Calculated properties

Formula; Symmetry; Method; Result
RbMgInAs2; C2/m; r2SCAN+rVV10; distance to the next valence band 0.00 eV
L21 Pd2MnIn; -; r²SCAN; "colour CIELAB (L*) 73; colour CIELAB (a*) 6; colour CIELAB (b*) 6; colour CIELAB (C*) 9"
Sc2MnFe3; P63/mmc; r²SCAN; "largest spin moment within a sphere 3.16 μB; mean spin splitting in the top 1 eV of filled states 0.012 eV; mean spin splitting in the bottom 1 eV of empty states 0.021 eV; largest spin polarisation of a current 0.0 %; best other order less best altermagnet 7.8 meV per magnetic atom"
CaMgZn; P21/c; r²SCAN; "width of hyperbolic range 0.00 eV; mean interband ε2 from 800 to 2500 nm 47"
RbUBr5; C2/c; r2SCAN+U; energy of formation -1.74 eV/atom
NbV4N2; C2/m; r²SCAN; "mean Bader basin volume (Nb) 18.1 Å³; mean Bader basin volume (V) 10.9 Å³; mean Bader basin volume (N) 9.5 Å³"
Ag2Sn3Se4; C2/m; r2SCAN+rVV10; "nearest neighbours (Ag–Se) 2.70 Å; nearest neighbours (Sn–Se) 2.80 Å"
Bi3IrO7; P-1; r²SCAN; bulk modulus 88 GPa
C12H14Cl2N2OS; P-1; r2SCAN+rVV10; "shear modulus 5.1 GPa; Young's modulus 13.3 GPa; Poisson ratio 0.30; density 1.51 g/cm³; hydrostatic bulk modulus 10.7 GPa; universal anisotropy index 2.7"
Sr2Ag3RuO6; C2/m; r²SCAN; volume 16.6 Å³/atom
AcCrMoO6; P312; r2SCAN+U; "hole mass (in the ab plane) 1.7 m_e; hole mass (along c) 3.1 m_e"
SrCaNi3; P3m1; r2SCAN+rVV10; "field gradient Vzz (Sr) -6.03 ×10²¹ V/m²; field gradient's asymmetry (Sr) 0.00; quadrupole coupling size (Sr) 44.4 MHz; highest NQR line (Sr) 7.41 MHz; field gradient Vzz (Ca) -1.81 ×10²¹ V/m²; field gradient's asymmetry (Ca) 0.00"
RhAsSe; Pca21; r²SCAN; "mean Bader charge (Rh) 0.08 e; mean Bader charge (As) 0.23 e; mean Bader charge (Se) -0.31 e"
Fe2OF3; Cmcm; r2SCAN+U; magnetisation 0.17 T
Pr3Ni6Si2; Im-3m; r²SCAN; "mean Bader basin volume (Pr) 20.1 Å³; mean Bader basin volume (Ni) 13.8 Å³; mean Bader basin volume (Si) 17.2 Å³"
La2MgIr3Al4; P-4m2; r²SCAN; "absorption of a small sphere in water (400 to 700 nm) 17 μm²/μm³; absorption of a small sphere in water (700 to 1350 nm) 6.1 μm²/μm³"